First-principles data

MnNi5Zn4 in P4/mmm was studied in DFT (r2SCAN), where its volume dependence of the magnetic moment, ∂ln m/∂ln V equals 0.66 and its modulus of hydrostatic compression equals 164 GPa.

PdBrF in R-3m, no. 166 was studied in r2SCAN+rVV10 shifted to the HSE06 gap, where its long-wavelength refractive index equals 2.22, its ε_∞ equals 4.95, its index of refraction at 589 nm equals 2.43, its Δn (long-wavelength limit) equals 0.138, its Δn(589 nm) equals 0.200 and its absorption threshold for vertical transitions at α = 1 μm⁻¹ equals 2.60 eV.